{"compound": "trigonal ZrS2(0001)/monoclinic LaTaO4(011)", "method": "r2SCAN+rVV10", "work of separation W_sep [J/m2]": 0.484, "minimum atom–atom distance between film and substrate [Å]": 2.02, "interface dipole potential step ΔV [eV]": 0.386}
{"compound": "cubic Rb2PtCl6(111)/trigonal MgCl2(0001)", "method": "r2SCAN+rVV10", "work of separation W_sep [J/m2]": 0.199, "minimum atom–atom distance between film and substrate [Å]": 3.63, "interface dipole potential step ΔV [eV]": 0.145}